We ran rev-vdW-DF2 on r²SCAN+rVV10 geometries on the reaction Si-O + H2O → Si-OH + H-O of one molecule with one Si-O bond in MgSiO3 in the amorphous state (at one 1.62 Å bond picked as typical, with the attacked Si bonded to 4 O, and the leaving O to 2 Si at an angle of 122° to the bond) (remark: the same calculation in r2SCAN+rVV10 missed its lab check on reaction energies; a learned potential made the glass; other bonds change too; the search is unsure in glasses with a metal; the attacked bond doesn't fully break) and found that its reaction energy (from the free gas and the empty glass, negative if favourable) is 0.71 eV.

When the reaction SiClOH* → SiOH* + Cl* on Si-terminated hexagonal MoSi2(10-11) is calculated with rev-vdW-DF2 (remark: not checked against measurements), the reaction energy (each species adsorbed separately) is -0.27 eV.

We ran rev-vdW-DF2 on the reaction CH3C(NH)NH2* → CH3C(N)NH2* + H* on Co(0001) (remark: not checked against measurements) and found that its reaction energy (each species adsorbed separately) is -0.58 eV.

We ran RPBE//rev-vdW-DF2 on the bond scission of adsorbed CH3C(CH3)N that gives CH3C(CH2)N* and H* on molybdenum (111) (remark: not checked against measurements) and found that its reaction energy (each species adsorbed separately) is -0.38 eV.

We ran optB88-vdW//rev-vdW-DF2 on the reaction Ir(cyclo[CCHCHCHCH])(C2H4)2* → Ir(C2H4)2* + cyclo[CCHCHCHCH]* on Ir(211) (remark: this method puts whole depositions too far uphill) and found that its reaction energy (each species adsorbed separately) is 0.09 eV.

We ran rev-vdW-DF2 on the surface reaction C6H6(ads) + O(ads) → cyclo[CCHCHCHCHCH](ads) + OH(ads) on Ru(10-11) (remark: not checked against measurements) and found that its reaction energy (each species adsorbed separately) is 0.53 eV.

When the reaction B-O + H2O → B-OH + H-O of one molecule with one B-O bond in BPSG with an atomic ratio B:P:Si = 3:2:14 (modeled as Si28B6P4O75) (at one 1.37 Å bond picked for a low transition state, with the attacked B bonded to 3 O, and the leaving O to 1 B and 1 Si at an angle of 123° to the bond) is calculated with r²SCAN on r²SCAN+rVV10 geometries (remark: the same calculation in r2SCAN+rVV10 missed its lab check on reaction energies; the glass is a bond-switching model; other bonds change too), the reaction energy (from the free gas and the empty glass, negative if favourable) is -0.21 eV.

When the formation of SiI3* and dmap* from SiI3OCH(CH2N(CH3)2)(CH3)* on the Si-terminated (111) facet of NiSi2 (dmap: 1-dimethylamino-2-propoxide) is calculated with r²SCAN+rVV10//rev-vdW-DF2 (remark: not checked against measurements), the reaction energy (each species adsorbed separately) is -1.13 eV.

When the reaction H* + H* → H2(g) (recombinative desorption) at the two atoms of one dimer (Si-H and Si-H) on otherwise clean silicon(001)-2×1, strained by +3.0% in-plane (2.51 nm² cell) is calculated with rev-vdW-DF2//r²SCAN+rVV10 (remark: not checked against measurements), the reaction energy (to the separated products) is 1.90 eV, the reaction energy (to the adsorbed products, before desorption) is 1.84 eV and the desorption energy of the gaseous product is 0.06 eV.

We ran rev-vdW-DF2 on the surface reaction SiBr* + H* → HBr* + Si* on the Si-terminated Mo3Si(110) surface (remark: not checked against measurements) and found that its reaction energy (each species adsorbed separately) is 0.71 eV.

When dissociation of adsorbed SiN(CH3)2 into adsorbed N(CH3)2 and an adsorbed Si atom on Si-terminated CoSi2(111) is calculated with optB88-vdW//rev-vdW-DF2 (remark: not checked against measurements), the reaction energy (each species adsorbed separately) is 0.04 eV.

We ran ωB97M-V//r²SCAN+rVV10 on the reaction O-[C4H12NSi]* + HfCl4 → O-HfCl3* + [C4H12NSi]Cl at a full inhibitor layer of bis(dimethylamino)dimethylsilane (bound by SiMe2(NMe2)2 + H* → SiC4H12N* + C2H7N; 1.8 per nm²), less one molecule per cell, on a-Al2O3 slab with 7.2 surface OH per nm² (1.11 nm² cell) (remark: not checked against measurements; one patch of a glass that a learned potential made; the slab has a lower form) and found that its reaction energy (from the separated reactants to the adsorbed products) is -1.01 eV and its reaction energy (from the separated reactants to the separated products) is 0.09 eV.